Computed values

tetragonal C₅Si₃W₂ [#119], (001)-plane biaxial strain: -2% by r2SCAN (remark: doubtful: the average over energy may be far from the value at the Fermi level itself, and can even change the other way) => DOS near EF (about ±0.2 eV) 0.347 states/eV per atom
AgCu2Sn [Amm2], +2% biaxial strain in the (100) plane by PBEsol => DOS near EF (about ±0.2 eV) 0.260 states/eV per atom, elastic strain energy 4.479 meV atom⁻¹, average in-plane normal stress (+ tensile, − compressive) 2.285 GPa